r2SCAN meta-GGA run on ordered Zr0.5Hf0.5Si (P21/m) (remark: doubtful: it includes the strain energy of another functional's geometry) finished: formation energy per atom = -0.92 eV per atom
DFT-LDA run on Al2 Mn1 Ni1 (P4/mmm), (1 1 0) facet, film thickness 5.9 Å finished: average nearest-neighbour interatomic distance = 2.422 Å, film thickness (nucleus to nucleus) = 4.125 Å, shortest interatomic distance d_min = 2.362 Å